{"compound": "TaW4Mo5", "space_group": "P4/mmm, No. 123", "method": "r2SCAN", "nearest neighbours (W–Mo) [Å]": 2.72, "nearest neighbours (Ta–Mo) [Å]": 2.78}
{"compound": "Mg3FeO4", "space_group": "C2/m, No. 12", "method": "r2SCAN+U", "nearest neighbours (Fe–O) [Å]": 2.07, "nearest neighbours (Mg–O) [Å]": 2.08}
{"compound": "NiRhCm2O6", "space_group": "P21/c, No. 14", "method": "r2SCAN+U", "nearest neighbours (Rh–O) [Å]": 2.00, "nearest neighbours (Ni–O) [Å]": 2.03, "nearest neighbours (Cm–O) [Å]": 2.30}
{"compound": "La2Pt3AuGa4", "space_group": "P-4m2, No. 115", "method": "r2SCAN", "nearest neighbours (Pt–Ga) [Å]": 2.48, "nearest neighbours (Au–Ga) [Å]": 2.58, "nearest neighbours (La–Ga) [Å]": 3.34}
{"compound": "Na3AsS3", "space_group": "P213, No. 198", "method": "r2SCAN", "nearest neighbours (As–S) [Å]": 2.26, "nearest neighbours (Na–S) [Å]": 2.83}
{"compound": "Li2Ba3UO6", "space_group": "C2/m, No. 12", "method": "r2SCAN+U", "nearest neighbours (Li–O) [Å]": 1.88, "nearest neighbours (U–O) [Å]": 2.15, "nearest neighbours (Ba–O) [Å]": 2.73}
{"compound": "Sr2RhAu3Ga4", "space_group": "P-4m2, No. 115", "method": "r2SCAN", "nearest neighbours (Au–Ga) [Å]": 2.55, "nearest neighbours (Rh–Ga) [Å]": 2.55, "nearest neighbours (Sr–Au) [Å]": 3.33}
{"compound": "In2H2Te2SO11", "space_group": "C2/c, No. 15", "method": "r2SCAN+rVV10", "nearest neighbours (H–O) [Å]": 0.98, "nearest neighbours (S–O) [Å]": 1.46, "nearest neighbours (Te–O) [Å]": 1.85, "nearest neighbours (In–O) [Å]": 2.10}
{"compound": "Na2Si2O5", "space_group": "Pna21, No. 33", "method": "r2SCAN", "nearest neighbours (Si–O) [Å]": 1.58, "nearest neighbours (Na–O) [Å]": 2.29}
{"compound": "ZrTa2Mn9", "space_group": "R-3m, No. 166", "method": "r2SCAN", "nearest neighbours (Mn–Mn) [Å]": 2.43, "nearest neighbours (Ta–Mn) [Å]": 2.85, "nearest neighbours (Zr–Mn) [Å]": 2.90}
{"compound": "K2Pu2ZrSe6", "space_group": "C2/m, No. 12", "method": "r2SCAN+rVV10", "nearest neighbours (Zr–Se) [Å]": 2.72, "nearest neighbours (Pu–Se) [Å]": 2.91, "nearest neighbours (K–Se) [Å]": 3.26}
{"compound": "WCo2Rh", "space_group": "Amm2, No. 38", "method": "r2SCAN", "nearest neighbours (W–Co) [Å]": 2.53, "nearest neighbours (Co–Rh) [Å]": 2.57}